Calculated properties

Q: What does HSE06 on r2SCAN geometries give for an O atom (bonded to 4 In; 2.97 Å from the defect) at interstitial H (charge -1; as a hydroxyl; nearest metals Zn at 2.3 Å, Zn at 2.6 Å, In at 2.7 Å, In at 2.7 Å and In at 3.0 Å) in amorphous In-Zn oxide (In:Zn = 5:1) (remark: such values missed their lab check; a learned potential made the glass; it may ionize in a larger cell; metals trap two of the electrons, and in HSE06 such forms are almost never as stable as charge +1; includes a lasting rearrangement of the glass; the sign means little, as η is near 1)?
A: The ¹⁷O QCC (C_Q) is 2.64 MHz.

Task: estimate the HSE06 on r2SCAN geometries result for an O atom (bonded to 3 In and 1 Zn; 3.05 Å from the defect) at an O vacancy with one H 3.8 Å away (charge -1; as H on metal; the missing O was bonded to 3 In and 1 Zn; the metals nearest to the vacant site are Zn at 1.8 Å, In at 1.8 Å, In at 2.2 Å, Zn at 2.9 Å and In at 3.2 Å) in amorphous In-Zn oxide (In:Zn = 2:1) (remark: such values missed their lab check; a learned potential made the glass; it may ionize in a larger cell; metals trap two of the electrons, and in HSE06 such forms are almost never as stable as charge +1; the sign means little, as η is near 1).
Answer: ¹⁷O QCC (C_Q) 2.15 MHz

Q: What does LAK on r2SCAN geometries give for an O atom (bonded to 2 In and 2 Zn; 2.63 Å from the defect) at an O vacancy (charge 0; the missing O was bonded to 1 In and 3 Zn; nearest metals Zn at 1.5 Å, Zn at 1.5 Å, In at 2.1 Å, Zn at 2.5 Å and Zn at 3.0 Å) in amorphous In-Zn-O with In:Zn = 1:3 (remark: such values missed their lab check; a learned potential made the glass; it may ionize in a larger cell)?
A: The ¹⁷O QCC (C_Q) is 3.52 MHz.

Task: estimate the r²SCAN result for an O atom (bonded to 2 In and 1 Ga; 3.23 Å from the defect) at an O vacancy holding one H (charge +1; as H on metal; the missing O was bonded to 1 In and 2 Ga; nearest metals Ga at 1.8 Å, In at 1.9 Å, Ga at 2.8 Å, Ga at 3.3 Å and Ga at 3.4 Å) in amorphous phase of In-Ga-Zn-O with 2:3:1 cation stoichiometry (remark: such values missed their lab check; a learned potential made the glass).
Answer: ¹⁷O QCC (C_Q) 5.11 MHz and asymmetry parameter η of the electric field gradient tensor 0.24